Computed values

According to r2SCAN+rVV10, LiSrScCl6 in P-31c has a hull distance of 16 meV atom⁻¹, a cohesive energy (E_coh) of 4.29 eV atom⁻¹ and a mass density of 2.59 g/cc.
According to r2SCAN+rVV10, Tl2MnZr2Te6 in C2/m has an electron effective mass along [100] of 0.35 m_0, an effective electron mass in the b direction of 1.6 m_0 and a m_e* (⊥ ab) of 2.8 m_0.
At the r2SCAN+rVV10 level, Sr2AuBi2 in C2/m shows an interband part of Im ε(ω) at a photon energy of 0.5 eV of 18, an interband part of Im ε(ω) at a photon energy of 0.75 eV of 22, an interband part of Im ε(ω) at a photon energy of 1 eV of 14, an interband part of Im ε(ω) at a photon energy of 1.25 eV of 15, an interband part of Im ε(ω) at a photon energy of 1.5 eV of 14 and an interband part of Im ε(ω) at a photon energy of 2 eV of 15.
According to r²SCAN, Nb3CoAl3Ge2 in P-62m has a modulus of the cobalt nuclear quadrupole coupling e²Qq/h of 29.7 MHz, a position of the highest-frequency peak in the cobalt NQR spectrum of 6.37 MHz, a principal EFG component V_zz at the Al site of -1.79 ×10²¹ V/m², an EFG asymmetry parameter η at the Al site of 0.13, a modulus of the aluminum nuclear quadrupole coupling e²Qq/h of 6.35 MHz and a position of the highest-frequency peak in the aluminum NQR spectrum of 1.90 MHz.
According to r²SCAN, CoIr3 in P-6m2 has a modulus of rigidity (G) of 156 GPa, a Young's modulus E of 404 GPa, a Poisson coefficient of 0.29, a mass density of 19.5 g/cc, a modulus of hydrostatic compression of 327 GPa and a universal anisotropy index (5G_V/G_R + K_V/K_R − 6) of 0.37.
At the r2SCAN+U level, Sr2FeHfO6 in P4/mmm shows a Sr 4d projected DOS at the Fermi level (states/eV per Sr atom) of 0.001, a Fe 3d projected DOS at the Fermi level (states/eV per Fe atom) of 0.14, a Hf 5d projected DOS at the Fermi level (states/eV per Hf atom) of 0.012 and an O 2p projected DOS at the Fermi level (states/eV per O atom) of 0.078.
According to r2SCAN+rVV10 shifted to the HSE06 gap, C15H12N4OS in P-1 has a 589 nm refractive index along an indicatrix axis inclined at 13° to a of 1.57, a refractive index at 589 nm for light polarized at 15° to b of 2.12 and a refractive index at 589 nm nearly normal to the ab plane of 2.24.
According to r2SCAN+rVV10, K2U2SnSe6 in C2/m has a saturation magnetisation μ_0M_s of 0.13 T and a spin polarisation P(E_F) of 100 %.
According to r²SCAN, Y5Rh4Sn in P4/mmm has a n(Sn 5p) per atom summed over filled states of 2.8 and a normalized first moment of the occupied Sn 5p projected density of states about E_F of -2.49 eV.
According to r²SCAN, Sr3MoN4 in C2/c has a distance between the nearest molybdenum and nitrogen atoms of 1.85 Å and a distance between the nearest strontium and nitrogen atoms of 2.48 Å.
At the r²SCAN level, Zr5Sb3 in P63/mcm shows an average QTAIM charge of Zr of 1.05 e and an average QTAIM charge of Sb of -1.75 e.
At the r²SCAN level, olivine-type calcium orthogermanate shows a n(Ge 4s) per atom summed over filled states of 0.5, a normalized first moment of the occupied Ge 4s projected density of states about the VBM of -5.86 eV, a n(Ge 4p) per atom summed over filled states of 1.0, a normalized first moment of the occupied Ge 4p projected density of states about the VBM of -3.04 eV, a n(O 2p) per atom summed over filled states of 5.2 and a normalized first moment of the occupied O 2p projected density of states about the VBM of -1.41 eV.